Simulation summary

compound & space group & case & method & remark & result \\
\hline
surface dissociation AlH3(N(CH3)3)* → AlH3* + N(CH3)3* on IrAl(110) with Al/Ir termination & - & - & RPBE//rev-vdW-DF2 & it probably has a faster way to split & intrinsic activation energy of the surface step, from the adsorbed reactant 0.71 eV; energy of the activated complex relative to the reactant in the gas phase -2.04 eV \\
intermetallic LuAu3Al7 & R-3c & r²SCAN geometry & LAK + Boltzmann transport with a constant relaxation time & the same calculation in r2SCAN missed its lab check on Hall coefficients for a constant mean free path; so anisotropic that a polycrystal's value can lie far from the mean & weak-field ordinary Hall coefficient at 295 K with the magnetic field along the a axis 7.96 ×10⁻¹⁰ m³/C; R_H (ordinary, B → 0, B ∥ c, T = 295 K, negative if electron-like) 1.22 ×10⁻¹⁰ m³/C; direction-averaged ordinary low-field Hall coefficient R_H at 295 K (negative for electrons) 5.71 ×10⁻¹⁰ m³/C \\